Calculated properties

Compound, Case, Method, Remark, ⁷¹Ga quadrupolar coupling constant C_Q [MHz], EFG tensor asymmetry
low-density a-InGaZnO4 (ρ = 5.24 g/cm³), "Ga atom (bonded to 4 O; 3.22 Å from the defect) at an O vacancy (charge 0; the missing O was bonded to 2 In and 1 Zn; nearest metals In at 1.6 Å, In at 1.7 Å, Zn at 2.2 Å, Ga at 3.2 Å and Zn at 3.3 Å)", r2SCAN, such values missed their lab check; a learned potential made the glass, 26.0, 0.56